{"formula": "bare CoSi2(111), ending in a Si-Co-Si trilayer", "case": "surface Co atom (bonded to 7 Si, and to Cl of the adsorbate; 0.5 Å below the adsorbate-free surface's top heavy atom) beside reacted GeCl4 (split into Cl3Ge (on Co and Si) and Cl (on Co and Si)), coverage 0.91 per nm²", "xc": "r2SCAN+rVV10", "remark": "other products may be lower", "min. Co-Si bond distance [Å]": 2.25, "longest Co–Si bond length [Å]": 2.39, "d(Co–Cl_ads) [Å]": 2.40}